crystal	symmetry	system	theory	density of states N(E) averaged over approximately E$_{F}$ ± 0.2 eV [states/eV per atom]
NiRh$_{4}$	I4/mmm	-	r2SCAN+rVV10	1.363
AgAuSc	-	(110) surface slab, around 7 Å in thickness	HISS	0.503